Computed values

1. In3Pt2RuLa3 (Pnma): r²SCAN volume 24 Å³ per atom
2. Cu31NiGe4 (Pm): r²SCAN volume 12 Å³ per atom